| Crystal | Case | Functional | Mean lateral stress at the peak normal stress (tension positive) [GPa] |
|---|---|---|---|
| bulk NiAl in the CsCl structure, free of defects | pure uniaxial strain normal to (112) at 0 K, in the smallest cell, which cannot slip | r2SCAN | 14.9 |